Simulation summary

Compound & Space group & Case & Functional & Result \\
\hline
Na$_3$AuO$_2$ & P4$_2$/mnm, #136 & - & HSE06 hybrid DFT & calculated largest spacing between adjacent energy levels near the Fermi level 3.068 eV; calculated gap between the highest occupied and lowest unoccupied levels 3.068 eV \\
SrPdNiAl5 & Imm2 & (010) surface, 10.8 Å film & r2SCAN+rVV10 & average DOS within approximately ±0.2 eV of the Fermi level 0.498 states/eV per atom \\